Computed values

## Ag-for-Al substitution at the Σ5 (310)[001] symmetric tilt grain boundary in NiAl of CsCl type, solute at the most compressed Al site of the GB, 1 atom per 0.78 nm²
r2SCAN results
remark: not checked against measurements
segregation energy from a substitutional site in bulk NiAl (negative if bound): 0.27 eV